| crystal | case | functional | remark | result |
|---|---|---|---|---|
| Si(100)-(2×1), with one H on each dimer atom | reaction Si-H* + PO(OMe)3 → Si-PO(OMe)2* + MeOH (ligand exchange on a hydrogen-ended surface), 1.18 nm² cell | transition-state theory on HSE06-D3(BJ)//r2SCAN+rVV10 | not checked against measurements | log10 of the rate constant (s⁻¹) for reaction from the adsorbed state at 100 °C -24.7; log10 of the rate constant (s⁻¹) for reaction from the adsorbed state at 200 °C -16.8; log10 of the rate constant (s⁻¹) for reaction from the adsorbed state at 300 °C -11.7; log10 of the rate constant (s⁻¹) for reaction from the adsorbed state at 400 °C -8.0 |
| NH2/NH-terminated a-Si3N4 (4.3 NH2 nm⁻², 4.3 NH nm⁻²) | etch step (*N)3Si(OH) + H2O(g) + H2O(g) → (*N)2Si(OH)2 + *NH + H2O(g) (H2O breaking the Si-N back bond, with a second H2O as the proton's relay), central Si with r(Si–O) = 1.65 Å and r(Si–N) = 1.74, 1.75, 1.77 Å before reaction, scissile bond 1.75 Å, A_cell = 1.16 nm² | transition-state theory on RPBE//r2SCAN+rVV10 | r2SCAN+rVV10 missed its lab check on barriers; a lower path may exist; its edge-sharing tetrahedra may be unusually reactive; one patch of a glass that a learned potential made; one site of one small amorphous model; the surface is metastable, as it has a lower form | log10 of the rate constant in s⁻¹ for reaction from the adsorbed state at 25 °C -38.8; log10 of the rate constant in s⁻¹ for reaction from the adsorbed state at 250 °C -17.7 |
| chlorinated α-Al2O3(0001), with 5.1 terminal Cl and 5.1 bridging OH per nm² | reaction O-H* + Zr(NMe2)4 → O-Zr(NMe2)3* + HNMe2 (first ligand exchange), surface cell area 1.37 nm² | transition-state theory on RPBE//r2SCAN+rVV10 | r2SCAN+rVV10 missed its lab check on barriers; a higher saddle may lie on the way; a lower path may exist | log10 of the rate constant in s⁻¹ from an intermediate at 100 °C -54.7; log10 of the rate constant in s⁻¹ from an intermediate at 200 °C -40.4; log10 of the rate constant in s⁻¹ from an intermediate at 300 °C -31.1; log10 of the rate constant in s⁻¹ from an intermediate at 400 °C -24.6 |
| Ge(110) with a single hydrogen atom chemisorbed on each first-layer germanium atom | etch step (*Ge)(*GeH)2Ge(NH2) + HCl(g) → (*Ge)(*GeH)GeCl(NH2) + *GeH2 (HCl breaking the Ge-Ge chain bond), 1.36 nm² supercell | transition-state theory on rev-vdW-DF2//r2SCAN+rVV10 | r2SCAN+rVV10 missed its lab check on barriers; a higher saddle may lie on the way; a proton is already shared or passed in the adsorbed state | log10 of the rate constant in s⁻¹ for reaction from the adsorbed state at 25 °C -17.8; log10 of the rate constant in s⁻¹ for reaction from the adsorbed state at 250 °C -4.5; log10 of the rate constant in s⁻¹ for reaction from the adsorbed state at 600 °C 2.7 |
| hydroxylated monoclinic HfO2(-111), with 2.3 terminal OH and 2.3 bridging OH per nm² | reaction O-H* + O-Sn(NMe2)3* → (O)2Sn(NMe2)2* + HNMe2 (later ligand exchange; following O-H* + Sn(NMe2)4 → O-Sn(NMe2)3* + HNMe2; the grafted Sn is bonded to two O of the surface), 1.31 nm² cell | transition-state theory on HSE06-D3(BJ)//r2SCAN+rVV10 | r2SCAN+rVV10 missed its lab check on barriers; the products lie above the transition state | log10 of the rate coefficient for crossing the barrier, in s⁻¹, at 100 °C -3.6; log10 of the rate coefficient for crossing the barrier, in s⁻¹, at 200 °C -0.2; log10 of the rate coefficient for crossing the barrier, in s⁻¹, at 300 °C 2.0; log10 of the rate coefficient for crossing the barrier, in s⁻¹, at 400 °C 3.5 |
| fluorine-terminated bixbyite-type In2O3(111) with a F surface density of 3.4 nm⁻² | ligand transfer F* + SiCl4 → Cl* + SiFCl3, which hands Cl to a top In atom (originally bonded to 3 O and 3 F), surface unit cell of 1.78 nm² | transition-state theory on ωB97M-V//r2SCAN+rVV10 | r2SCAN+rVV10 missed its lab check on barriers; the reagent may bind far more strongly at the surface's O | log10 of the rate constant (s⁻¹) from the adsorbed state at 150 °C 2.5; log10 of the rate constant (s⁻¹) from the adsorbed state at 250 °C 4.2; log10 of the rate constant (s⁻¹) from the adsorbed state at 350 °C 5.4 |
| NH2- and H-covered AlN(10-10), each outermost Al bearing one NH2 and each outermost N one H | reaction N-AlMe(OiPr)* + NH2 → N-Al(NH2)(OiPr)* + Me (ligand's substitution by a radical; following N-H* + AlMe2(OiPr) → N-AlMe(OiPr)* + CH4; the grafted Al is bonded to one N and one NH2 of the surface), surface cell area 0.93 nm² | transition-state theory on HSE06-D3(BJ)//r2SCAN+rVV10 | not checked against measurements | log10 of the rate constant in s⁻¹ from the adsorbed state at 300 °C 0.7; log10 of the rate constant in s⁻¹ from the adsorbed state at 400 °C 2.5 |
| otherwise Cl-covered Ge(001)-2×1 | reaction I* + H* → HI(g) (recombinative desorption) at the two atoms of one dimer (Ge-I and Sn-H), 2.56 nm² cell | transition-state theory on RPBE//r2SCAN+rVV10 | r2SCAN+rVV10 missed its lab check on barriers; the products lie above the transition state | log10 of the rate coefficient for crossing the barrier, in s⁻¹, at 300 °C 5.6; log10 of the rate coefficient for crossing the barrier, in s⁻¹, at 400 °C 6.7; log10 of the rate coefficient for crossing the barrier, in s⁻¹, at 500 °C 7.5 |
| silanol-terminated SiO2(101) in the α-cristobalite structure, αOH = 4.9 OH/nm² (single silanols only) | reaction O-Cu(dmap)* + H2O → O-Cu(OH)* + Hdmap (co-reactant's ligand exchange; following O-H* + Cu(dmap)2 → O-Cu(dmap)* + Hdmap; the grafted Cu is bonded to one O and one OH of the surface; dmap = 1-dimethylamino-2-propoxo), surface cell area 1.63 nm² | transition-state theory on rev-vdW-DF2//r2SCAN+rVV10 | r2SCAN+rVV10 missed its lab check on barriers; the products lie above the transition state; the reference surface relaxed to a lower form | log10 of the rate constant in s⁻¹ from the adsorbed state at 300 °C 5.4; log10 of the rate constant in s⁻¹ from the adsorbed state at 400 °C 6.5 |
| anatase TiO2(001) surface hydroxylated with 4.7 singly coordinated (terminal) OH per nm² | reaction O-H* + O-Ti(OtBu)3* → (O)2Ti(OtBu)2* + tBuOH (later ligand exchange; following O-H* + Ti(OtBu)4 → O-Ti(OtBu)3* + tBuOH; the grafted Ti is bonded to one O and one OH of the surface), surface cell area 1.28 nm² | transition-state theory on HSE06-D3(BJ)//r2SCAN+rVV10 | r2SCAN+rVV10 missed its lab check on barriers; the products lie above the transition state | log10 of the rate coefficient for crossing the barrier, in s⁻¹, at 100 °C 11.2; log10 of the rate coefficient for crossing the barrier, in s⁻¹, at 200 °C 11.5; log10 of the rate coefficient for crossing the barrier, in s⁻¹, at 300 °C 11.8; log10 of the rate coefficient for crossing the barrier, in s⁻¹, at 400 °C 11.9 |
| Si0.5Ge0.5(100) surface with OH on the Si atom and H on the Ge atom of every dimer, on alternating sides of the dimer row | etch step (*Ge)2(*GeH)Si(OH) + HF(g) + HF(g) → (*Ge)2(*GeH)SiF + HF(g) + H2O(g) (HF replacing OH, with a second HF as the proton's relay), central Si with r(Si–O) = 1.66 Å and r(Si–Ge) = 2.39, 2.39, 2.46 Å before reaction, scissile bond 1.66 Å, A_cell = 1.22 nm² | transition-state theory on HSE06-D3(BJ)//r2SCAN+rVV10 | r2SCAN+rVV10 missed its lab check on barriers; one random arrangement of the alloy | log10 of the rate constant in s⁻¹ for reaction from the adsorbed state at 25 °C -5.7; log10 of the rate constant in s⁻¹ for reaction from the adsorbed state at 250 °C 1.9; log10 of the rate constant in s⁻¹ for reaction from the adsorbed state at 600 °C 5.9 |
| bare InAs(110) surface | reaction MeOH → OMe* + H* (dissociative adsorption), surface cell area 1.57 nm² | transition-state theory on rev-vdW-DF2//r2SCAN+rVV10 | r2SCAN+rVV10 missed its lab check on barriers | log10 of the rate constant in s⁻¹ from the adsorbed state at 300 °C 1.3; log10 of the rate constant in s⁻¹ from the adsorbed state at 400 °C 3.0 |